Simulation summary

- TaSe2 (Fmm2, orthorhombic): r2SCAN+D3(BJ) longest Se–X distance (X = first-shell neighbor) 2.593 Å
- ordered Y2Se0.5Te2.5 (C2/m, monoclinic), +2.4% (010) biaxial strain: r²SCAN longest Se–X distance (X = first-shell neighbor) 3.198 Å, strain perpendicular to the (010) plane -1.089 %
- Se (Cmme, orthorhombic): r2SCAN+D3(BJ) longest Se–X distance (X = first-shell neighbor) 2.158 Å
- Ti3Se5 (C2/c, monoclinic), ε_[010] = +3.6%, uniaxial: r²SCAN longest Se–X distance (X = first-shell neighbor) 2.660 Å, avg. transverse strain εT -0.842 %
- ordered Hf0.25Zr0.75Se3 (Cm, monoclinic), ε_[010] = -3%, uniaxial: HSE06+D3 longest Se–X distance (X = first-shell neighbor) 2.880 Å, avg. transverse strain εT 0.599 %
- Mo2SSe3 (Cm), at 1.5 GPa: r2SCAN+rVV10 longest Se–X distance (X = first-shell neighbor) 2.633 Å, relative volume change -4.130 %
- ZrSn2PtSe8 (P2/m, monoclinic), at 4 gigapascals: HSE06+D3 longest Se–X distance (X = first-shell neighbor) 2.680 Å, relative volume change -11.31 %
- TaPt3Se8 (C2/m, monoclinic), at 4 gigapascals: r2SCAN+D3(BJ) longest Se–X distance (X = first-shell neighbor) 2.588 Å, relative volume change -8.807 %
- CaAg2PbSSe3 (P1, triclinic), at 1.5 gigapascals: GGA-PBEsol longest Se–X distance (X = first-shell neighbor) 3.231 Å, relative volume change -3.752 %
- ZrTiSe2S2 (P2/m, monoclinic), +0.75% (100) biaxial strain: HSE06+D3 longest Se–X distance (X = first-shell neighbor) 2.669 Å, strain perpendicular to the (100) plane -0.349 %
- Ag2HgSiSe3Te (Cm, monoclinic), -0.75% (010) biaxial strain: HSE06 longest Se–X distance (X = first-shell neighbor) 2.781 Å, strain perpendicular to the (010) plane 0.788 %
- Ag2HfS2Se (C2/m, monoclinic), ε_[010] = +2%, uniaxial: HSE06 longest Se–X distance (X = first-shell neighbor) 3.118 Å, avg. transverse strain εT -0.655 %
- HgZn4SeTe4 (Cm, monoclinic), at 4.5 gigapascals: HSE06 longest Se–X distance (X = first-shell neighbor) 2.471 Å, relative volume change -7.541 %
- RuSe4 (C2/m, monoclinic), -1.5% (001) biaxial strain: r2SCAN+rVV10 longest Se–X distance (X = first-shell neighbor) 2.531 Å, strain perpendicular to the (001) plane 1.065 %
- TaCoSe5 (Cmcm): r2SCAN+rVV10 longest Se–X distance (X = first-shell neighbor) 2.641 Å
- ZnInGaSe3Te (P1, triclinic), ε_[100] = -2.4%, uniaxial: HSE06 longest Se–X distance (X = first-shell neighbor) 2.612 Å, avg. transverse strain εT 0.776 %